DFT results

Within HSE06 on r2SCAN geometries, a Zn atom (bonded to 4 O; 3.64 Å from the defect) at an O vacancy (charge +2; the missing O was bonded to 3 In and 1 Zn; nearest metals In at 2.3 Å, In at 2.4 Å, In at 2.7 Å, Zn at 2.8 Å and Zn at 3.2 Å) in indium zinc oxide (amorphous, 1 In per 5 Zn) (remark: such values missed their lab check; a learned potential made the glass; the sign means little, as η is near 1) is found to have a ⁶⁷Zn quadrupolar coupling constant C_Q of -12.1 MHz.
A Zn atom (bonded to 4 O; 2.54 Å from the defect) at interstitial H (charge +1; as a hydroxyl; nearest metals Zn at 2.4 Å, Zn at 2.5 Å, Zn at 2.5 Å, Zn at 2.6 Å and Zn at 2.6 Å) in amorphous Ga-Zn oxide (Ga:Zn = 1:5) was studied in HSE06 on r2SCAN geometries (remark: such values missed their lab check; a learned potential made the glass), where its ⁶⁷Zn quadrupolar coupling constant C_Q equals 22.9 MHz.
Within r²SCAN, a Zn atom (neighbours O at 1.94, 1.96 and 1.97 Å; H at 1.69 Å; nearest metal Zn at 2.66 Å; 1.69 Å from the defect) at an O vacancy holding two H (charge 0; as two H on metals; the missing O was bonded to 1 In and 3 Zn; nearest metals In at 2.0 Å, Zn at 2.1 Å, Zn at 2.1 Å, Zn at 2.3 Å and In at 3.3 Å) in indium zinc oxide (amorphous, 1 In per 3 Zn) (remark: such values missed their lab check; a learned potential made the glass) is found to have a ⁶⁷Zn quadrupolar coupling constant C_Q of -12.8 MHz and a quadrupolar asymmetry of 0.75.
A Zn atom (bonded to 4 O at 1.93 to 2.01 Å) in amorphous Ga-Zn oxide (Ga:Zn = 1:2) (defect-free, quenched sample 6) was studied in LAK on r2SCAN geometries (remark: such values missed their lab check; a learned potential made the glass), where its ⁶⁷Zn quadrupolar coupling constant C_Q equals 7.4 MHz.